DFT results

Compound, Space group, Method, Remark, HSE06+D4 adsorption energy difference (H minus N) [eV]
Sn2CuSb3(11-1) surface, Cc, the study of adsorption in HSE06+D4 (starting from r2SCAN's structures), at this coverage; on one of two sides that nearly tie, -1.53